Simulation summary

With PBEsol ΔSCF on r²SCAN+rVV10 geometries, we obtain for a surface Hf atom (bonded to 5 O and F, and to Ru of the adsorbate; 3.3 Å below the adsorbate-free surface's top heavy atom) beside intact adsorbed RuCp2 on F-terminated amorphous HfO₂ (6.7 F nm⁻²) (adsorbed at a surface density of 0.84 × 10¹⁴ per cm²) (remark: its lab check passed, but had no case like this; one small patch, and a learned potential made the glass; the surface is metastable, as it has a lower form; its calibration, in a metal, may not carry over; less sure for a transition metal in a compound) a Hf 4f7/2 BE (vs. E_vac of the adsorbate-free surface, one-point calibration to experiment) of 22.19 eV.